Calculated properties

When monoclinic HfMo2O8 (C2/c) (gap: HSE06, wavelength: 589, thickness: 500) is calculated with DFT (r2SCAN), the calculated Kane energy at the minimum direct band gap is 0.13 eV.
When Al1 Cu2 Ga1 Te4 (I-4) (gap: HSE06, wavelength: 1550, thickness: 500) is calculated with DFT (r2SCAN), the calculated Kane energy at the minimum direct band gap is 2.48 eV.
We ran r2SCAN+rVV10 on Cu2 Ge1 S2 Te2 Zn1 (P21212) and found that its calculated Kane energy at the minimum direct band gap is 0.96 eV.
We ran r2SCAN+U on inverse spinel NiGa2O4 (Imma) and found that its calculated Kane energy at the minimum direct band gap is 0.00 eV, its calculated energy of the absorption threshold above the fundamental gap is 1.40 eV, its Δn(589 nm) is 0.013 and its refractive index at 589 nm is 2.07.